Calculations on TlBiSe2 (thallium bismuth selenide) (R-3m) with AFQMC on cohesion (with the RPA's size correction) yield a cohesive energy by AFQMC of 3.05 eV per atom and a share of the cohesive energy that comes from correlation of 68.3 %.
Calculations on thortveitite-type Sc2Ge2O7 (C2/m) with AFQMC on cohesion (with the RPA's size correction) yield a cohesive energy by AFQMC of 6.015 eV per atom and a share of the cohesive energy that comes from correlation of 34 %.